{"formula": "RuIn3", "sg": "Pnma, No. 62", "xc": "HISS", "computed band gap [eV]": 0.00}
{"formula": "RbNaCdO2", "case": "(001)-oriented slab, about 7 Å thick, orientation given in the ordered crystal's axes, with potassium in place of the outermost rubidium", "xc": "DFT-PBEsol", "mean NN distance [Å]": 2.218, "distance between the outermost atomic planes [Å]": 5.588, "nearest-neighbor distance between a substituted site and the rest of the film [Å]": 2.578}
{"formula": "CsRb3Cd2Sn2", "sg": "Pm", "case": "neutral Rb vacancy (site 1 of 3), 32-atom cell, from the pure elements", "xc": "r2SCAN+D3(BJ)-ATM", "ΔEf [eV]": 1.35}
{"formula": "La2Pd3AuP4", "sg": "P-4m2, No. 115", "case": "neutral Au antisite on the Pd site (Au_{Pd}) (4-fold site), 40-atom supercell", "xc": "HISS", "average DOS within approximately ±0.4 eV of the Fermi level [states/eV per atom]": 0.244}
{"formula": "HgIn4P4S", "sg": "R3m", "case": "Ge substituting for In (site 2 of 4), 1 in 16", "xc": "DFT-r2SCAN", "energy of substitution [eV]": 1.44}
{"formula": "PdCu(10-10) slab", "sg": "R-3m, No. 166", "case": "9.3 Å thin film", "xc": "HISS", "remark": "doubtful: it includes the strain energy of another functional's geometry", "surface energy [J/m^2]": 1.50}
{"formula": "Ba2AgCu", "sg": "R3m, No. 160", "xc": "DFT-PBEsol", "average DOS within approximately ±0.2 eV of the Fermi level [states/eV per atom]": 0.677, "mean Fermi velocity ⟨vF⟩ [10⁵ m/s]": 3.670, "Voigt–Reuss–Hill shear modulus [GPa]": 8.22, "Young's modulus E in the Hill approximation [GPa]": 21.43, "elastic stiffness c11 [GPa]": 41.92, "elastic stiffness c12 [GPa]": 17.08}
{"formula": "Ge5Si3C6", "sg": "Cm", "case": "Al substituting for Ge (site 5 of 5), 1 in 20", "xc": "DFT-HSE06", "energy of substitution [eV]": -0.55}
{"formula": "ScTiNi(10-10) slab", "sg": "P-62m, No. 189", "case": "9.1 Å thin film", "xc": "DFT-HSE06", "electron work function [eV]": 3.47}
{"formula": "ordered Cd0.5Hg0.5Se", "sg": "Cm, No. 8", "xc": "DFT-r2SCAN", "formation enthalpy [eV per atom]": -0.50}
{"formula": "Ca6Pt5Au", "sg": "Immm, No. 71", "xc": "DFT-HSE06", "remark": "doubtful: it includes the strain energy of another functional's geometry", "formation enthalpy [eV per atom]": -0.87}
{"formula": "Mg2Ta2O7", "sg": "P-1, No. 2", "xc": "DFT-r2SCAN", "average electron effective mass [mₑ]": 1.50}
{"formula": "Y3PdCu2", "sg": "P4/mmm, No. 123", "xc": "rVV10", "computed band gap [eV]": 0.00}
{"formula": "CsCrVCl6(11-20) slab", "sg": "P312, No. 149", "case": "6.2 Å thin film", "xc": "DFT-HSE06", "CBM depth below vacuum [eV]": 4.34}
{"formula": "Nb5Ni(010) slab", "sg": "Cmmm, No. 65", "case": "13.2 Å thin film", "xc": "DFT-HSE06", "electron work function [eV]": 4.49}
{"formula": "Ca2PtPd3Ga4", "sg": "P-4m2, No. 115", "case": "neutral Ca antisite on the Pd site (Ca_{Pd}) (5-fold site), 30-site supercell, all Δμ = 0 relative to the elemental phases", "xc": "PET-MAD-S 1.6 (machine-learned potential)", "remark": "doubtful: it relaxed to a cell whose proportions differ from the given one's by over 8%", "ΔEf [eV]": 2.29}
{"formula": "Mg8Pt2Bi3", "sg": "Cmmm", "xc": "DFT-PBEsol", "remark": "without LO-TO splitting", "highest-frequency Γ mode without LO–TO splitting [cm-1]": 292}
{"formula": "Zr2Co2Al", "sg": "P4/mbm, No. 127", "case": "neutral Co antisite on the Al site (Co_{Al}), 30-atom supercell", "xc": "DFT-PBEsol", "average DOS within approximately ±0.4 eV of the Fermi level [states/eV per atom]": 0.991, "degree of spin polarisation around EF [%]": -0.69, "total spin moment ms of the cell [μ_B]": 0.275, "largest on-site spin moment [μ_B]": 0.240}
{"formula": "Ta2WN3", "sg": "P3, No. 143", "case": "W-site Ti (Ti_{W}), sublattice concentration 1/6", "xc": "optB88-vdW", "remark": "doubtful: it includes the strain energy of another functional's geometry", "energy of substitution [eV]": -4.41}
{"formula": "Cu5Ge", "sg": "Cmmm", "case": "(100) surface, 5.5 Å film", "xc": "HISS", "computed band gap [eV]": 0.00}
{"formula": "Pb6STe5", "sg": "P-1, No. 2", "case": "Pb-site Ga (Ga_{Pb}) (next to 1 S and 5 Te), sublattice concentration 1/12", "xc": "DFT-PBEsol", "energy of substitution [eV]": 0.71}
{"formula": "Fe4PtNi", "sg": "P2/m, No. 10", "xc": "DFT-r2SCAN", "net spin moment [μB/atom]": 2.06}
{"formula": "Cs2KRbTe6", "sg": "Cm", "xc": "DFT-HSE06", "computed band gap [eV]": 1.31}
{"formula": "La3ZrSb5", "sg": "P63/mcm, No. 193", "case": "neutral vacancy on the Sb sublattice (V_{Sb}) (8-fold site), 36-atom supercell", "xc": "DFT-HSE06", "average DOS within approximately ±0.4 eV of the Fermi level [states/eV per atom]": 0.275}
{"formula": "LaFe2PN", "sg": "Cmcm, No. 63", "xc": "DFT-r2SCAN", "unit-cell parameter a [Å]": 3.772, "lattice parameter b [Å]": 10.56, "length of lattice vector c [Å]": 6.724, "theoretical density [g/cm^3]": 7.332, "mean NN distance [Å]": 2.059, "mean P–neighbor distance (6 nearest neighbors) [Å]": 2.372}
{"formula": "WMo2Ge6", "sg": "Fmmm", "case": "(010) surface, 8.2 Å film", "xc": "DFT (LDA)", "electron work function [eV]": 4.61}
{"formula": "ZrPd6In", "sg": "P4/mmm, No. 123", "xc": "HSE12", "V/N [Å³/atom]": 15.9}
{"formula": "Mn2GaGe", "sg": "I4mm, No. 107", "xc": "MACE-MPA-0 (machine-learned potential)", "lowest optical-branch frequency at the BZ center (negative for an imaginary mode) [cm-1]": 89.83}
{"formula": "Ba2CdB2O6", "sg": "C2/m", "case": "(100) surface, 4.2 Å film", "xc": "DFT-r2SCAN", "surface energy [J/m^2]": 0.86}
{"formula": "thortveitite-type cobalt(II) pyroarsenate(110) slab", "case": "9.9 Å thin film", "xc": "DFT-r2SCAN", "remark": "doubtful: the cells may differ in a second way, such as a distortion that only some of them made, so their differences needn't come from the stated change", "VBM depth below vacuum [eV]": 6.43}
{"formula": "ordered Sn0.8Ge0.2Se2", "sg": "C2/m, No. 12", "case": "two-dimensional crystal, 1 monolayer", "xc": "r2SCAN+D3(BJ)-ATM", "CBM depth below vacuum [eV]": 5.43}
{"formula": "LaPdGe2Si(100) slab", "sg": "I4mm, No. 107", "case": "8.9 Å thin film", "xc": "DFT-HSE06", "remark": "doubtful: it includes the strain energy of another functional's geometry", "surface energy [J/m^2]": 0.87}